First-principles data

Formula  Case  Theory  Remark  Result
HO2⁻ (O-O intact) cleavage of the Ti-N bond of Ti(OH)3-NH2 in aqueous solution, a cluster model of the oxidised surface of Ti nitride  3 additional explicit H₂O, etchant at 1 mol L⁻¹, path starting with binding of the new group at the metal center  r2SCAN-D4/SMD//B3LYP-D4  this method missed its lab check; the change with temperature is unreliable; the metal has fewer neighbors than in many solids, so may react far more easily than its film; the metal may hold too few waters; ωB97M-V's barriers on metals are below measured ones  log10 of the per-bond transition state theory rate in s⁻¹ at 80 °C in 1 M etchant 10.4
reaction of InF2(H2O)–NHIn(OH)2(H2O) (model compound for InN) with HF and the H3O⁺ ion that cleaves the In–N linkage in water  microsolvated by 3 additional H2O, c(preassociated etchant) = 1 mol/L, entering ligand first adds to the metal center  ωB97M-V/C-PCM//B3LYP-D4  this method missed its lab check; the change with temperature is unreliable; the metal has fewer neighbors than in many solids, so may react far more easily than its film; the metal may hold too few waters; ωB97M-V's barriers on metals are below measured ones; forms with a further bridge, which can be much lower, were left out  log10 of the per-bond transition state theory rate in s⁻¹ at 80 °C with 1 M preformed etchant complex -0.4
aqueous-phase scission of the silicon–nitrogen bond in Si(CH3)(OH)2-NHSiH3 (a molecular model for SiCN) by the H2F3⁻ ion  associative pathway, 3 additional explicit waters, etchant concentration 1 mol/L  LC-ωPBE-D3(BJ)/SMD//B3LYP-D4  this method missed its lab check; the change with temperature is unreliable; ωB97M-V's Si-N barriers are far below those from measured etch rates  log10 of the per-bond transition state theory rate in s⁻¹ at 80 °C in 1 M etchant 2.5
Si–H bond oxidation by peracetic acid (PAA) in water for the SiH(GeH3)(OH)-H cluster model of SiGe  3 extra explicit H2O, [etchant] = 1 M, multistep oxidation pathway  PBE0-D3(BJ)/SMD//B3LYP-D4  this method missed its lab check; the change with temperature is unreliable  log10 of the per-bond transition state theory rate in s⁻¹ at 80 °C in 1 M etchant -1.8
aqueous-phase reaction of Si(OH)3-OH with water that breaks the Si–O bond  extra explicit H2O: 4, medium: pure water, mechanism: associative  r2SCAN-D4/SMD//B3LYP-D4  this method missed its lab check; the change with temperature is unreliable  log₁₀(k_TST/s⁻¹) per bond (pure H₂O, 80 °C) 0.3; log₁₀(k_TST/s⁻¹) per bond (pure H₂O, 160 °C) 0.7
Si-Si bond of the SiGe cluster model SiF3-Si(SiH3)2GeH3 undergoing oxidation by HO2⁻ in aqueous solution  3 extra explicit H2O, [etchant] = 1 M, multistep oxidation pathway  LC-ωPBE-D3(BJ)/SMD//B3LYP-D4  this method missed its lab check; the change with temperature is unreliable  log10 of the per-bond transition state theory rate in s⁻¹ at 80 °C in 1 M etchant 4.4
aqueous cleavage of the Si-Si bond of SiH(OH)-SiH2 in the ring SiH(OH)(SiH2)5 (a cluster model of amorphous silicon) by HF2⁻  associative pathway, 3 additional explicit waters, etchant concentration 1 mol/L  r2SCAN-D4/SMD//B3LYP-D4  this method missed its lab check; the change with temperature is unreliable  log10 of the per-bond transition state theory rate in s⁻¹ at 80 °C in 1 M etchant 3.6
the aqueous cleavage of the Si-O bond of Si(OH)F2-OH by water  3 further explicit waters, in pure water, associative path  r2SCAN-D4/SMD//B3LYP-D4  this method missed its lab check; the change with temperature is unreliable  log₁₀(k_TST/s⁻¹) per bond (pure H₂O, 80 °C) 8.0; log₁₀(k_TST/s⁻¹) per bond (pure H₂O, 160 °C) 7.5
silicon nitride wet-etch step in which aqueous H3O⁺ breaks the Si-N bond of the model cluster SiF3-NHSiH3 by acid hydrolysis  associative pathway, 4 additional explicit waters, etchant concentration 1 mol/L  ωB97M-V/C-PCM//B3LYP-D4  this method missed its lab check; the change with temperature is unreliable; probably too high, as the hydronium must stay beside the bond; ωB97M-V's Si-N barriers are far below those from measured etch rates  log10 of the per-bond transition state theory rate in s⁻¹ at 80 °C in 1 M etchant 2.6; log10 of the per-bond transition state theory rate in s⁻¹ at 160 °C in 1 M etchant 2.8
acid hydrolysis of the Cd–S bond in the CdS cluster model Cd(OH)(H2O)2-SH by aqueous H3O⁺  hydrolysis reaction, 3 additional explicit waters, etchant concentration 1 mol/L  PBE0-D3(BJ)/SMD//B3LYP-D4  this method missed its lab check; the change with temperature is unreliable; the metal has fewer neighbors than in many solids, so may react far more easily than its film; the metal may hold too few waters; ωB97M-V's barriers on metals are below measured ones  log10 of the per-bond transition state theory rate in s⁻¹ at 80 °C in 1 M etchant 4.4; log10 of the per-bond transition state theory rate in s⁻¹ at 160 °C in 1 M etchant 6.0
Ge–Ge bond scission by HF2⁻ in water for the germanium model cluster Ge(GeH3)(OH)F–GeH3  associative pathway, 3 additional explicit waters, etchant concentration 1 mol/L  ωB97M-V/C-PCM//B3LYP-D4  this method missed its lab check; the change with temperature is unreliable; ωB97M-V's barriers for Ge and SiGe are far above those from measured etch rates  log10 of the per-bond transition state theory rate in s⁻¹ at 80 °C in 1 M etchant -7.7
reaction of Ti(OH)F2–OTi(OH)3 (model compound for TiO2) with HF and the H3O⁺ ion that cleaves the Ti–O linkage in water  microsolvated by 3 additional H2O, c(preassociated etchant) = 1 mol/L, entering ligand first adds to the metal center  r2SCAN-D4/SMD//B3LYP-D4  this method missed its lab check; the change with temperature is unreliable; the metal has fewer neighbors than in many solids, so may react far more easily than its film; the metal may hold too few waters; ωB97M-V's barriers on metals are below measured ones; forms with a further bridge, which can be much lower, were left out  log10 of the per-bond transition state theory rate in s⁻¹ at 80 °C with 1 M preformed etchant complex 4.6
aqueous cleavage of the Si-Ge bond of Si(OH)-Ge at a corner of a ten-atom cage cut from silicon and capped with H, as on a (111) face, with Si elsewhere (a cluster model of SiGe) by OH⁻  3 additional explicit water molecules, 1 M etchant, direct pathway without adduct formation  PBE0-D3(BJ)/SMD//B3LYP-D4  this method missed its lab check; the change with temperature is unreliable; ωB97M-V's barriers for Ge and SiGe are far above those from measured etch rates  log10 of the per-bond transition state theory rate in s⁻¹ at 80 °C in 1 M etchant 2.5
Hf–N bond scission by H3PO4(aq) in the HfF3-NHHf(OH)3 cluster model of an oxidized Hf nitride surface  3 additional explicit H₂O, etchant at 1 mol L⁻¹, path starting with binding of the new group at the metal center  PBE0-D3(BJ)/SMD//B3LYP-D4  this method missed its lab check; the change with temperature is unreliable; the metal has fewer neighbors than in many solids, so may react far more easily than its film; the metal may hold too few waters; ωB97M-V's barriers on metals are below measured ones; forms with a further bridge, which can be much lower, were left out  log10 of the per-bond transition state theory rate in s⁻¹ at 80 °C in 1 M etchant 3.4; log10 of the per-bond transition state theory rate in s⁻¹ at 160 °C in 1 M etchant 5.2
HF attack on a TaO(OH)2-OTaO(OH)2 cluster representing Ta2O5 with Ta–O bond rupture in aqueous medium  4 additional explicit H₂O, etchant at 1 mol L⁻¹, path starting with binding of the new group at the metal center  PBE0-D3(BJ)/SMD//B3LYP-D4  this method missed its lab check; the change with temperature is unreliable; the vibrations don't confirm a saddle; the metal has fewer neighbors than in many solids, so may react far more easily than its film; the metal may hold too few waters; ωB97M-V's barriers on metals are below measured ones; forms with a further bridge, which can be much lower, were left out  log10 of the per-bond transition state theory rate in s⁻¹ at 80 °C in 1 M etchant 3.8
the aqueous cleavage of the Si-O bond of Si(CF3)(OH)2-OSiH3 (a cluster model of a low-k film or a silane's monolayer) by H3PO4  3 further explicit waters, etchant at 1 mol/L, associative path  r2SCAN-D4/SMD//B3LYP-D4  this method missed its lab check; the change with temperature is unreliable  log10 of the per-bond transition state theory rate in s⁻¹ at 80 °C in 1 M etchant 4.1; log10 of the per-bond transition state theory rate in s⁻¹ at 160 °C in 1 M etchant 3.6
the aqueous cleavage of the Si-O bond of Si(SiH3)3-OH (a cluster model of silicon) by F⁻  3 further explicit waters, etchant at 1 mol/L, associative path  ωB97M-V/C-PCM//B3LYP-D4  this method missed its lab check; rough, as its top isn't a saddle  log10 of the per-bond transition state theory rate in s⁻¹ at 25 °C in 1 M etchant -1.4
hydrolysis of the In–O bond in the In2O3 cluster model In(OH)2(H2O)-OIn(OH)2(H2O) by H2O in aqueous solution  extra explicit H2O: 3, medium: pure water, reaction: hydrolysis  r2SCAN-D4/SMD//B3LYP-D4  this method missed its lab check; the change with temperature is unreliable; the metal has fewer neighbors than in many solids, so may react far more easily than its film; the metal may hold too few waters; ωB97M-V's barriers on metals are below measured ones; forms with a further bridge, which can be much lower, were left out  log₁₀(k_TST/s⁻¹) per bond (pure H₂O, 80 °C) 8.5; log₁₀(k_TST/s⁻¹) per bond (pure H₂O, 160 °C) 9.2
the aqueous cleavage of the Si-O bond of Si(OH)2F-OSi(OH)3 (a cluster model of SiO2) by water  no further explicit waters, etchant at 1 mol/L, associative path  LC-ωPBE-D3(BJ)/SMD//B3LYP-D4  this method missed its lab check; the change with temperature is unreliable  log₁₀(k_TST/s⁻¹) per bond (pure H₂O, 80 °C) -7.5; log₁₀(k_TST/s⁻¹) per bond (pure H₂O, 160 °C) -4.7
Si–N bond cleavage by F⁻ in the silicon nitride cluster model SiF3-N(SiH3)2 in aqueous solution  associative pathway, 4 additional explicit waters, etchant concentration 1 mol/L  PBE0-D3(BJ)/SMD//B3LYP-D4  this method missed its lab check; the change with temperature is unreliable; ωB97M-V's Si-N barriers are far below those from measured etch rates  log10 of the per-bond transition state theory rate in s⁻¹ at 80 °C in 1 M etchant 5.1
aqueous cleavage of the Zn-O bond of Zn(OH)(H2O)2-OGa(OH)2(H2O) (a cluster model of an oxide of In, Ga, Zn or Sn, such as IGZO or ITO) by H2O2 (keeping its O-O bond)  3 additional explicit H₂O, etchant at 1 mol L⁻¹, path starting with binding of the new group at the metal center  ωB97M-V/C-PCM//B3LYP-D4  this method missed its lab check; the change with temperature is unreliable; the metal has fewer neighbors than in many solids, so may react far more easily than its film; the metal may hold too few waters; ωB97M-V's barriers on metals are below measured ones; forms with a further bridge, which can be much lower, were left out  log10 of the per-bond transition state theory rate in s⁻¹ at 80 °C in 1 M etchant 7.4
the aqueous cleavage of the Si-O bond of Si(OH)F2-OSiH3 (a cluster model of SiO2) by H3PO4  6 further explicit waters, etchant at 1 mol/L, associative path  LC-ωPBE-D3(BJ)/SMD//B3LYP-D4  this method missed its lab check; the change with temperature is unreliable  log10 of the per-bond transition state theory rate in s⁻¹ at 80 °C in 1 M etchant 3.2; log10 of the per-bond transition state theory rate in s⁻¹ at 160 °C in 1 M etchant 2.9
H3PO4-aided breaking of the Si-Si bond by H2O under aqueous conditions in silicon modeled as the cluster SiF3-SiH3  associative pathway, 3 additional explicit waters, etchant concentration 1 mol/L  PBE0-D3(BJ)/SMD//B3LYP-D4  this method missed its lab check; the change with temperature is unreliable  log10 of the per-bond transition state theory rate in s⁻¹ at 80 °C in 1 M etchant -5.8; log10 of the per-bond transition state theory rate in s⁻¹ at 160 °C in 1 M etchant -4.3
aqueous cleavage of the Ge-Ge bond of Ge(OGeH3)3-GeH3 (a cluster model of germanium under its native oxide) by HF  associative pathway, 3 additional explicit waters, etchant concentration 1 mol/L  LC-ωPBE-D3(BJ)/SMD//B3LYP-D4  this method missed its lab check; the change with temperature is unreliable; ωB97M-V's barriers for Ge and SiGe are far above those from measured etch rates  log10 of the per-bond transition state theory rate in s⁻¹ at 80 °C in 1 M etchant -14.0